| Crystal | Space group | System | Functional | Remark | Result |
|---|---|---|---|---|---|
| TiSnSe$_{4}$ | #74 | -2.25% (001) biaxial strain, out-of-plane dimension fixed | GGA-PBEsol | - | mean distance to the nearest neighbour 2.572 Å; shortest distance from Sn to its first shell of neighbours 2.675 Å; longest distance from Sn to its first shell of neighbours 2.750 Å |
| Ti$_{3}$CoPd$_{2}$Ge$_{3}$ | #38 | - | GGA-PBE | - | volume 15.2 Å³ per atom |
| LaCo$_{2}$Ga | #62 | - | GGA-PBE | - | net moment 0.00 μB per atom |
| InGa$_{4}$AlAs$_{6}$ | #146 | - | PET-OMat-S+D3(BJ) (machine-learned potential) | without LO-TO splitting | top optical phonon 357 cm⁻¹ |